First-principles data

Task: estimate the r²SCAN+rVV10 result for LaRhSi2 (space group Cmcm).
Answer: formation enthalpy -1.0 eV/atom

Q: What does HSE06 give for LiCaTeI (space group P4/mmm)?
A: The calculated smallest direct gap is 2.99 eV.

Q: What does r2SCAN give for TaSeS (space group P6$_{3}$mc) (wavelength: 633, thickness: 200)?
A: The b* is -4, the chroma is 6, the solar absorptance of a flat surface is 65 %, the daylight transmittance at a film thickness of 200 nm is 2 %, the width of the spectral range with hyperbolic behavior is 0.40 eV and the polarization contrast in reflectance at 633 nm is 1 points.

Task: estimate the r²SCAN+rVV10 result for Bi$_{2}$IrCoHf$_{2}$ (space group I$\bar{4}$2d).
Answer: largest principal effective mass of holes 0.56 mₑ, energy separation to the next band at the valence band maximum 0.12 eV, closest approach in energy of the next band to the lowest conduction band in the vicinity of the CBM 0.28 eV and minimum energy spacing between the highest and second-highest valence bands near the band edge 0.04 eV

Task: estimate the HSE06 result for LaPSe (space group P2$_{1}$/m).
Answer: calculated band-gap energy 0.9 eV

Q: What does r²SCAN+U give for GaCoLa$_{2}$O$_{6}$ (space group P4/m)?
A: The crystal density is 7.37 g/cm3 and the energy above the convex hull of competing phases is 22 meV/atom.

Q: What does r²SCAN+rVV10 give for MnH3AsO6 (space group P63)?
A: The crystal density is 3.98 g/cm3, the energy above the convex hull of competing phases is 19 meV/atom and the cohesive energy E$_{c}$ is 4.18 eV/atom.

Task: estimate the r²SCANh result for BiSrBa$_{2}$P (space group P$\bar{6}$m2).
Answer: net spin moment 0.0 μB/atom